Calculated properties

We ran hybrid DFT (HSE06) on tetragonal Co2LaO8PrSrTh (P4mm) (remark: 4f levels left out) and found that its calculated band-gap energy is 2.9 eV.

When Y3BiO7 (Pnma) is calculated with hybrid DFT (HSE06), the calculated band-gap energy is 3.2 eV.

When orthorhombic Rb2Te3 (Cmc2_1) is calculated with hybrid DFT (HSE06), the calculated band-gap energy is 1.1 eV.

We ran hybrid DFT (HSE06) on monoclinic ordered Cs0.5Na0.5AlTeS (C2/c) and found that its calculated band-gap energy is 2.9 eV.

We ran hybrid DFT (HSE06) on Na2TiMoO6 (C2) and found that its calculated band-gap energy is 4.1 eV.

When triclinic Lu16O23 (P1) is calculated with DD-r2SCANH with spin-orbit coupling, the calculated band-gap energy is 2.8 eV.

We ran hybrid DFT (HSE06) on cubic Ag3TaTe4 (P-43m) and found that its calculated band-gap energy is 1.9 eV.

We ran hybrid DFT (HSE06) on ZnGa(PO4)F2 (Pna21) and found that its calculated band-gap energy is 6.0 eV.

We ran DFT (PBEsol) on orthorhombic Ni4SiYb (Cmmm) and found that its calculated band-gap energy is 0.0 eV.

We ran DFT (r2SCAN) on tetragonal FeOs3Si4Y2 (P-4m2) and found that its calculated band-gap energy is 0.0 eV.

We ran hybrid DFT (HSE06) on rhombohedral B2Ba2O6Zn (R-3m) and found that its calculated band-gap energy is 5.7 eV.

We ran HSE06 with spin-orbit coupling on trigonal CsHf2P3 (P-3m1) and found that its calculated band-gap energy is 0.0 eV.